DFT results

Formula; Case; Functional; Remark; Result
amorphous HfSiO4; one triplet O2 molecule, at one cell's bottleneck, in a ring of 3 Hf, 4 Si and 7 O atoms, centred 1.88 Å from the nearest atom of the undisturbed glass, closest contact O to O 2.37 Å; transition-state theory on r2SCAN+rVV10; "not checked against measurements; a learned potential made the glass; bonds of the glass change; the search can miss sites where the gas takes an electron or reacts; the energy may include a settling of the glass; uncertain by an order of magnitude or more; a real film may be far more permeable"; "log10 of the permeability in mol/(m s Pa) (that cell's, dilute gas, 25 °C) -39.9; log10 of the permeability in mol/(m s Pa) (that cell's, dilute gas, 200 °C) -30.8; log10 of the permeability in mol/(m s Pa) (that cell's, dilute gas, 400 °C) -26.1; log10 of the permeability in mol/(m s Pa) (that cell's, dilute gas, 900 °C) -21.3"
Si4O5N2 (amorphous); one HF molecule; transition-state theory on r2SCAN on r2SCAN+rVV10 geometries; "not checked against measurements; a learned potential made the glass; may hold only below about 10^3 Pa; for the intact gas, which may also react with the glass; uncertain by an order of magnitude or more; a real film may be far more permeable; in some cells the gas reacts beyond the saddle, or one of the path's saddles is unconfirmed, so the barrier may be too low, or the top is approximate, as no saddle converged"; log10 of the permeability in mol/(m s Pa) (dilute gas, 25 °C, median over 5 cells) -26.4
PSG with a cation fraction P/(P + Si) of 1/9 (model Si32P4O74); one NH3 molecule, guest in the ring of 11 Si, 1 P and 12 O forming one cell's bottleneck, centered 1.79 Å from the nearest atom of the guest-free glass, with a closest N–Si contact of 1.94 Å; transition-state theory on r2SCAN+rVV10; "not checked against measurements; the glass is a bond-switching model; uncertain by an order of magnitude or more; a real film may be far more permeable"; "log10 of the permeability in mol/(m s Pa) (that cell's, dilute gas, 200 °C) -18.4; log10 of the permeability in mol/(m s Pa) (that cell's, dilute gas, 400 °C) -17.7; log10 of the permeability in mol/(m s Pa) (that cell's, dilute gas, 900 °C) -16.9"
amorphous organosilicate dielectric (SiCOH) averaging 0.33 methyl groups per silicon atom (simulated as Si30C10O55H30); one CO2 molecule; transition-state theory on r2SCAN on r2SCAN+rVV10 geometries; "not checked against measurements; the glass is a bond-switching model; may hold only below about 10^5 Pa; uncertain by an order of magnitude or more; a real film may be far more permeable; in some cells one of the path's saddles is unconfirmed, so the barrier may be too low"; log10 of the permeability in mol/(m s Pa) (dilute gas, 25 °C, median over 5 cells) -24.8